At the RPBE//rev-vdW-DF2 level, Al(CH3)2* + RhCl3* -> Al(CH3)2Cl* + RhCl2* on Al/Rh-terminated RhAl (110) (remark: close to its periodic image, so may depend on the cell's size; no saddle, as the path falls straight to the products; the top lies below the separated reactants or products) shows an energy barrier of the proposed pathway from the isolated adsorbed reactants of -0.13 eV.
At the r²SCAN+rVV10//rev-vdW-DF2 level, the reaction of adsorbed ZnCl with adsorbed H to form adsorbed Zn and adsorbed HCl on Rh(111) (remark: the same calculation in rev-vdW-DF2 missed its lab check; no saddle, and the path may rise further; the slab's lower magnetic state isn't used) shows an energy barrier of the proposed pathway from the isolated adsorbed reactants of 1.54 eV.
At the optB88-vdW//rev-vdW-DF2 level, H2O* + O* → 2 OH* on the Al-terminated RuAl(100) surface (remark: the same calculation in rev-vdW-DF2 missed its lab check; no saddle, as the path falls straight to the products; the top lies below the separated reactants or products) shows an energy barrier of the proposed pathway from the isolated adsorbed reactants of -0.01 eV.